DFT results

r²SCAN predicts that the (10-11) surface of ilmenite-type zinc metagermanate (space group R-3, no. 148) (16.5 Å thick film) has an ionisation energy of 7.3 eV.